Calculated properties

Crystal, System, Theory, Remark, Total electron impact ionisation cross-section at 100 eV [Å²], Total electron impact ionisation cross-section at 200 eV [Å²], Total electron impact ionisation cross-section at 500 eV [Å²], Total electron impact ionisation cross-section at 1000 eV [Å²]
gaseous NbCl5(C2H4), name: pentachloro(ethylene)niobium, binary-encounter-Bethe (BEB) theory on Hartree-Fock orbitals with an ωB97M-V threshold, not checked against measurements, 22.6, 17.7, 10.3, 6.22
gaseous Al(vinyl)Cl2, name: dichloro(vinyl)aluminium, binary-encounter-Bethe (BEB) theory on G0W0 levels//ωB97X-D3(BJ), not checked against measurements, 13.8, 10.6, 6.04, 3.61
gaseous GeF3, name: trifluorogermyl radical, binary-encounter-Bethe (BEB) theory on G0W0 levels//ωB97X-D3(BJ), not checked against measurements, 6.21, 5.60, 3.66, 2.32
gaseous ZrCl3(OEt), name: trichloro(ethoxo)zirconium, binary-encounter-Bethe (BEB) theory on G0W0 levels//ωB97X-D3(BJ), not checked against measurements, 20.9, 16.5, 9.63, 5.82
gaseous PtOF, name: fluorooxoplatinum, binary-encounter-Bethe (BEB) theory on G0W0 levels//ωB97X-D3(BJ), not checked against measurements; a ground state's spin is unsure, 8.54, 7.39, 4.68, 2.93
gaseous MoO2Cl(OtBu), name: (tert-butoxo)chlorodioxomolybdenum, binary-encounter-Bethe (BEB) theory on G0W0 levels//ωB97X-D3(BJ), not checked against measurements, 22.8, 18.7, 11.2, 6.87
gaseous ICN, name: cyanogen iodide, binary-encounter-Bethe (BEB) theory on G0W0 levels//ωB97X-D3(BJ), not checked against measurements, 7.55, 5.86, 3.38, 2.03
gaseous C2H3F, name: fluoroethylene, binary-encounter-Bethe (BEB) theory on G0W0 levels//ωB97X-D3(BJ), not checked against measurements, 5.86, 4.95, 3.05, 1.89
gaseous YCl3(OMe2), name: trichloro(dimethyl ether)yttrium, binary-encounter-Bethe (BEB) theory on G0W0 levels//ωB97X-D3(BJ), not checked against measurements, 21.4, 16.8, 9.74, 5.87
gaseous c-C5H10, name: cyclopentane, binary-encounter-Bethe (BEB) theory on G0W0 levels//ωB97X-D3(BJ), not checked against measurements, 13.8, 10.8, 6.27, 3.79
gaseous ClNO, name: nitrosyl chloride, binary-encounter-Bethe (BEB) theory on G0W0 levels//ωB97X-D3(BJ), not checked against measurements, 6.44, 5.25, 3.15, 1.93